When thermal (plasma-free) ALD of Mo on Mo(111), MoO2Cl2 + H2 chemistry (doses: 10 Pa for 2 s then 100 Pa for 10 s, with 5 s purges) is calculated with a mean-field microkinetic model on r2SCAN+rVV10//rev-vdW-DF2 (worse than guessing on published processes) (remark: this model missed its lab check; a real surface may go on oxidising; self-limited growth, with solid MoO2 favoured), the net Mo growth per cycle (300 °C) is 0.64 atoms/nm². When thermal ALD of MoSi2 on Si-terminated tetragonal MoSi2(112) from MoH2Cp2, then Si2Cl6, then H2 (doses: 10 Pa for 2 s then 100 Pa for 10 s then 100 Pa for 10 s, with 5 s purges) is calculated with a mean-field microkinetic model on rev-vdW-DF2 (worse than guessing on published processes) (remark: this model missed its lab check; growth from the precursor alone may be false; the model has no sink for the precursor's carbon, so any that stays limits growth; some by-products' volatility is assumed; no growth of MoSi2, with solid SiC favoured; that may be false, as this functional puts deposition too far uphill), the net Mo growth per cycle (300 °C) is 0.00 atoms/nm² and the net Si growth per cycle (300 °C) is 0.00 atoms/nm². We ran a mean-field microkinetic model on optB88-vdW//rev-vdW-DF2 (worse than guessing on published processes) on the Mo5Si3 film grown by thermal ALD from sequential MoCl5 and SiH2Cl2 exposures, in that order, on Si-terminated Mo5Si3(110) (doses: 10 Pa for 2 s then 100 Pa for 10 s, with 5 s purges) (remark: this model missed its lab check; some by-products' volatility is assumed; no growth of Mo5Si3; that may be false, as this functional puts deposition too far uphill) and found that its net Mo growth per cycle (100 °C) is 0.00 atoms/nm² and its net Si growth per cycle (100 °C) is 0.00 atoms/nm².